{"compound": "Nb2TiN3", "space_group": "No. 63", "method": "vdW-DF-C09", "computed band gap [eV]": 0.00}